Crystal  System  Method  Remark  Result
the gas-phase dissociative electron attachment e⁻ + In(PH3) → In⁻ + PH3  -  CCSD(T)//ωB97X-D3(BJ)  not checked against measurements; an atom's spin-orbit lowering may be too small  thermodynamic threshold energy at 0 K -0.27 eV
sulfur-doped InP (F-43m) with a dopant concentration of 3.1×10²⁰ atoms/cm³ (1.56% of the phosphorus replaced)  periodic array of neutral dopants, at the undoped r2SCAN+rVV10 lattice, no spin-orbit coupling  LAK on r2SCAN geometries  not checked against measurements  shift of the valence band maximum on doping, referenced to the host atomic cores -0.029 eV; retained spectral weight at the valence band maximum (VBM) 98 %; atom-projected weight of S at the valence band edge E_V 0.4 %; shift of the conduction band minimum on doping, referenced to the host atomic cores -0.076 eV; spectral weight retained by the conduction band edge 95 %; fraction of the conduction band edge state on sulfur 1.6 %